DFT results

niobium oxide dibromide (NbOBr$_2$) (C2) by HSE06+D3(BJ) -> volume 22.0 Å³ per atom